DFT results

compound	symmetry	theory	result	lab value
Na2BiScO4	P2/m	r2SCAN shifted to the HSE06 gap	refractive index at long wavelengths 2.11; electronic permittivity 4.46; refractive index at 589 nm 2.19; birefringence at long wavelengths 0.200; birefringence at 589 nm 0.214; Abbe number 19	-
Tl2CuI3	Pnnm, No. 58	r2SCAN+rVV10 shifted to the HSE06 gap	refractive index at long wavelengths 2.46; electronic permittivity 6.07; refractive index at 589 nm 2.63; birefringence at long wavelengths 0.053; birefringence at 589 nm 0.073; onset of direct absorption at 1 per μm 3.18 eV	-
CaCePa2O8	I-4m2	r2SCAN shifted to the HSE06 gap	refractive index at long wavelengths 2.23; electronic permittivity 4.98; refractive index at 589 nm 2.31; birefringence at long wavelengths 0.000; birefringence at 589 nm 0.003; Abbe number 20	-
TlPb2Cl5	P2_1/c, No. 14	r2SCAN+rVV10 shifted to the HSE06 gap	refractive index at long wavelengths 2.17; electronic permittivity 4.70; refractive index at 589 nm 2.25; birefringence at long wavelengths 0.030; birefringence at 589 nm 0.033; Abbe number 20	-
Tl3LaPu2S6	C2/m, No. 12	r2SCAN+rVV10 shifted to the HSE06 gap	refractive index at long wavelengths 2.45; electronic permittivity 6.01; refractive index at 589 nm 2.58; birefringence at long wavelengths 0.067; birefringence at 589 nm 0.107; onset of direct absorption at 1 per μm 2.73 eV	-
UOF4	R3m	r2SCAN shifted to the HSE06 gap	refractive index at long wavelengths 1.66; electronic permittivity 2.75; refractive index at 589 nm 1.68; birefringence at long wavelengths 0.046; birefringence at 589 nm 0.047; Abbe number 35	-
frolovite (calcium metaborate tetrahydrate)	-	r2SCAN+rVV10 shifted to the HSE06 gap	refractive index at long wavelengths 1.57; electronic permittivity 2.47; refractive index at 589 nm 1.58; birefringence at long wavelengths 0.017; birefringence at 589 nm 0.018; Abbe number 93	refractive index 1.572 (frolovite, at 589 nm)
Na3ErSc2Se6	C2/m, No. 12	r2SCAN shifted to the HSE06 gap	refractive index at long wavelengths 2.43; electronic permittivity 5.90; refractive index at 589 nm 2.63; birefringence at long wavelengths 0.174; birefringence at 589 nm 0.258; onset of direct absorption at 1 per μm 3.10 eV	-
RbTlPaCl6	P-31c, No. 163	r2SCAN+rVV10 shifted to the HSE06 gap	refractive index at long wavelengths 1.68; electronic permittivity 2.82; refractive index at 589 nm 1.70; birefringence at long wavelengths 0.035; birefringence at 589 nm 0.037; Abbe number 41	-
BaMnGeS4	Fdd2	r2SCAN+rVV10 shifted to the HSE06 gap	refractive index at long wavelengths 2.19; electronic permittivity 4.77; refractive index at 589 nm 2.27; birefringence at long wavelengths 0.112; birefringence at 589 nm 0.134; Abbe number 18	-
K2HgBr2Cl2	Pbam, No. 55	r2SCAN+rVV10 shifted to the HSE06 gap	refractive index at long wavelengths 1.82; electronic permittivity 3.31; refractive index at 589 nm 1.88; birefringence at long wavelengths 0.024; birefringence at 589 nm 0.032; Abbe number 19	-
PoS2	C2/m, No. 12	r2SCAN shifted to the HSE06 gap+SOC	refractive index at long wavelengths 3.44; electronic permittivity 11.9; refractive index at 589 nm 4.83; birefringence at long wavelengths 1.156; birefringence at 589 nm 2.588; onset of direct absorption at 1 per μm 1.37 eV	-
RbCeNiSe3	Cmcm, No. 63	r2SCAN+rVV10 shifted to the HSE06 gap	refractive index at long wavelengths 2.92; electronic permittivity 8.55; refractive index at 589 nm 2.64; birefringence at long wavelengths 0.861; birefringence at 589 nm 0.331; onset of direct absorption at 1 per μm 1.18 eV	-
HoErNCl3	C2/m	r2SCAN+rVV10 shifted to the HSE06 gap	refractive index at long wavelengths 1.99; electronic permittivity 3.98; refractive index at 589 nm 2.04; birefringence at long wavelengths 0.056; birefringence at 589 nm 0.063; Abbe number 29	-
KTcF8	P4/nmm, No. 129	r2SCAN shifted to the HSE06 gap	refractive index at long wavelengths 1.83; electronic permittivity 3.34; refractive index at 589 nm 1.91; birefringence at long wavelengths 0.054; birefringence at 589 nm 0.050; onset of direct absorption at 1 per μm 2.93 eV	-
RbCmTe4	P4/nbm	r2SCAN+rVV10 shifted to the HSE06 gap	refractive index at long wavelengths 3.07; electronic permittivity 9.40; refractive index at 589 nm 3.81; birefringence at long wavelengths 0.909; birefringence at 589 nm 1.805; onset of direct absorption at 1 per μm 1.65 eV	-
Li4CrF6	P2_1/c, No. 14	r2SCAN+U shifted to the HSE06 gap	refractive index at long wavelengths 1.42; electronic permittivity 2.02; refractive index at 589 nm 1.43; birefringence at long wavelengths 0.010; birefringence at 589 nm 0.010; Abbe number 99	-
Er4Si2O7S3	I41/amd	r2SCAN shifted to the HSE06 gap	refractive index at long wavelengths 2.16; electronic permittivity 4.65; refractive index at 589 nm 2.22; birefringence at long wavelengths 0.007; birefringence at 589 nm 0.010; Abbe number 24	-
Sr4Sb6O19	I23	r2SCAN shifted to the HSE06 gap	refractive index at long wavelengths 1.82; electronic permittivity 3.31; refractive index at 589 nm 1.85; Abbe number 41; onset of direct absorption at 1 per μm 4.69 eV; theoretical onset above band gap 1.26 eV	-
Tl5AtF8	I-4, No. 82	r2SCAN shifted to the HSE06 gap+SOC	refractive index at long wavelengths 1.93; electronic permittivity 3.74; refractive index at 589 nm 2.01; birefringence at long wavelengths 0.078; birefringence at 589 nm 0.088; Abbe number 17	-
Ca8PtN4	F-43m, No. 216	r2SCAN shifted to the HSE06 gap	refractive index at long wavelengths 3.37; electronic permittivity 11.4; refractive index at 589 nm 2.56; onset of direct absorption at 1 per μm 0.89 eV; theoretical onset above band gap 0.12 eV; onset of direct absorption at 10 per μm 0.99 eV	-
V4O7F5	P1, No. 1	r2SCAN+U shifted to the HSE06 gap	refractive index at long wavelengths 2.11; electronic permittivity 4.46; refractive index at 589 nm 2.22; birefringence at long wavelengths 0.417; birefringence at 589 nm 0.501; Abbe number 12	-
LiMgScBr6	P-31c, No. 163	r2SCAN+rVV10 shifted to the HSE06 gap	refractive index at long wavelengths 1.92; electronic permittivity 3.68; refractive index at 589 nm 1.97; birefringence at long wavelengths 0.014; birefringence at 589 nm 0.015; Abbe number 24	-
LiZn2InTe4	I-42m	r2SCAN+rVV10 shifted to the HSE06 gap	refractive index at long wavelengths 2.67; electronic permittivity 7.15; refractive index at 589 nm 3.01; birefringence at long wavelengths 0.001; birefringence at 589 nm 0.006; onset of direct absorption at 1 per μm 2.29 eV	-